DFT results

decomposition of chemisorbed or physisorbed Ti(NH2)Br to surface-bound Ti(NH2) and Br on N/Ti-terminated TiN(100) / rev-vdW-DF2 (remark: this method missed its lab check; the top lies below the separated reactants or products) / activation barrier from the adsorbed reactant: 1.43 eV
the reaction CCHCH2CCCH2CH2CHO* → CCHCH2CCCH2CH2CO* + H* on Ru(0001) / rev-vdW-DF2 (remark: this method missed its lab check) / activation barrier from the adsorbed reactant: 0.27 eV
surface decomposition of CH2NH* to CH2N* + H* on the Al termination of Al3Ti(110) / RPBE//rev-vdW-DF2 / activation barrier from the adsorbed reactant: 0.84 eV / energy of the transition state relative to the gas-phase reactant: 0.03 eV
the reaction HfNCl2* → HfCl2* + N* on Hf/N-terminated HfN(100) / optB88-vdW//rev-vdW-DF2 (remark: the same calculation in rev-vdW-DF2 missed its lab check; the program warned about an electronic state) / activation barrier from the adsorbed reactant: 3.02 eV
reaction Al(N(CH3)2)2* → Al(N(CH3)2)* + N(CH3)2* on Al-terminated θ-CuAl2(001) / RPBE//rev-vdW-DF2 (remark: the surface itself rearranges) / activation barrier from the adsorbed reactant: 0.85 eV
SiFCH3* → SiCH3* + F* on Ir(111) / r2SCAN+rVV10//rev-vdW-DF2 (remark: the same calculation in rev-vdW-DF2 missed its lab check) / activation barrier from the adsorbed reactant: 1.08 eV
reaction C2H2* → 2 CH* on Si-terminated tetragonal MoSi2(112) precovered with 7.3 Si per nm², 1.24 nm² cell / optB88-vdW//rev-vdW-DF2 (remark: the same calculation in rev-vdW-DF2 missed its lab check on clean surfaces' barriers; the surface itself rearranges; the layer rearranges into a lower form than its reference; the barrier may be too high, as the path starts above the reactants' lowest state; counts from the reactant's rearranged layer; the top may be too high, as its layer is in a higher form than the reactant's; the search may have missed a lower arrangement of the layer) / activation barrier from the adsorbed reactant: 1.97 eV
decomposition of chemisorbed or physisorbed CH3CCH2 to surface-bound CH2CCH2 and H on Al/Ir-terminated IrAl(110) / r2SCAN+rVV10//rev-vdW-DF2 (remark: the same calculation in rev-vdW-DF2 missed its lab check) / activation barrier from the adsorbed reactant: 0.69 eV
the reaction AlI2* → AlI* + I* on Cu(111) / rev-vdW-DF2 (remark: this method missed its lab check; the saddle has no imaginary mode on a rigid slab; the top lies below the separated reactants or products) / activation barrier from the adsorbed reactant: -0.01 eV
H elimination from adsorbed cyclo[C(CHCH3)CCHCHCH] to adsorbed cyclo[C(CHCH3)CCCHCH] plus adsorbed H on the Si-terminated NiSi2(111) surface / rev-vdW-DF2 (remark: this method missed its lab check) / activation barrier from the adsorbed reactant: 1.45 eV
CHNH2* → CNH2* + H* on Mo(111) / RPBE//rev-vdW-DF2 / activation barrier from the adsorbed reactant: 0.37 eV
HCOOH* dissociation to COOH* + H* on CO/Rh(111) with 9.9 CO species/nm², 1.01 nm² cell / RPBE//rev-vdW-DF2 (remark: the reactant is unbound in this method, so this means little) / activation barrier from the adsorbed reactant: 1.42 eV
Ru(OH)* → Ru* + OH* step on aluminum-terminated RuAl(100) / optB88-vdW//rev-vdW-DF2 (remark: the same calculation in rev-vdW-DF2 missed its lab check) / activation barrier from the adsorbed reactant: 0.15 eV
the reaction Al(CH3CH(CH2)CH3)3Br* → Al(CH3CH(CH2)CH3)2Br* + CH3CH(CH2)CH3* on Al/Sc-terminated Al3Sc(111) / r2SCAN+rVV10//rev-vdW-DF2 (remark: the same calculation in rev-vdW-DF2 missed its lab check) / activation barrier from the adsorbed reactant: 0.57 eV
Al(CH3)3* fragmentation step giving Al(CH3)2* + CH3* on a NiAl(110) slab with an Al/Ni mixed termination / r2SCAN+rVV10//rev-vdW-DF2 (remark: the same calculation in rev-vdW-DF2 missed its lab check) / activation barrier from the adsorbed reactant: 0.06 eV / energy of the transition state relative to the gas-phase reactant: -1.02 eV
the reaction SiIOC(CH3)(CHC(CH3)(O))* → SiOC(CH3)(CHC(CH3)(O))* + I* on Ru/Si-terminated CsCl-type RuSi(110) / r2SCAN+rVV10//rev-vdW-DF2 (remark: the same calculation in rev-vdW-DF2 missed its lab check) / activation barrier from the adsorbed reactant: 0.55 eV
reaction SiH3CH3* → CH3* + SiH3* on Si-terminated PtSi(011) (axes b < a < c) / RPBE//rev-vdW-DF2 (remark: the reactant is unbound in this method, so this means little) / activation barrier from the adsorbed reactant: 1.54 eV
dissociation of adsorbed Si3H8 into adsorbed SiH3SiH2 and SiH3 on Si-terminated C49 TiSi2(021) (lattice parameters a < c < b) / r2SCAN+rVV10//rev-vdW-DF2 (remark: the same calculation in rev-vdW-DF2 missed its lab check; an adsorbate has partly split; further bonds break past the saddle) / activation barrier from the adsorbed reactant: 0.20 eV
the reaction P2* → 2 P* on Si-terminated MnP-type RhSi(011) (axes b < a < c) / r2SCAN+rVV10//rev-vdW-DF2 (remark: the same calculation in rev-vdW-DF2 missed its lab check) / activation barrier from the adsorbed reactant: 0.40 eV
reaction Co(CH3CH(CH2)CH3)(tmeda)Cl* → Co(tmeda)Cl* + CH3CH(CH2)CH3* on Al/Co-terminated CoAl(110), tmeda: tetramethylethylenediamine / RPBE//rev-vdW-DF2 (remark: a bond is so stretched that an adsorbate may be little more than its pieces; the barrier may be far too high, as the path may not begin at the reactant's lowest pose) / activation barrier from the adsorbed reactant: 0.50 eV
surface reaction Al(CH3CH(CH2)CH3)3I(ads) → Al(CH3CH(CH2)CH3)3(ads) + I(ads) on aluminum-terminated γ-TiAl(110) / r2SCAN+rVV10//rev-vdW-DF2 (remark: the same calculation in rev-vdW-DF2 missed its lab check; the slab's lower magnetic state isn't used) / activation barrier from the adsorbed reactant: 0.33 eV
conversion of Ta(CH3CH(CH2)CH3)Cl4 to Ta(CH3C(CH2)CH3)Cl4 + H (all species adsorbed) on the Al termination of Al3Ta(110) / r2SCAN+rVV10//rev-vdW-DF2 (remark: the same calculation in rev-vdW-DF2 missed its lab check; the barrier may be too low, as DFT didn't follow the whole path) / activation barrier from the adsorbed reactant: 0.99 eV
transfer of SiI3 from adsorbed cyclo[C(CH2CH3)(SiI3)CHCHCHCH] to the Si-terminated (111) face of CoSi2 to leave an adsorbed EtCp ligand / optB88-vdW//rev-vdW-DF2 (remark: the same calculation in rev-vdW-DF2 missed its lab check) / activation barrier from the adsorbed reactant: 0.93 eV / energy of the transition state relative to the gas-phase reactant: -0.03 eV
CH3CH2CH2* → CH3CH2CH* + H* on Ni(111) / rev-vdW-DF2 (remark: this method missed its lab check) / activation barrier from the adsorbed reactant: 0.41 eV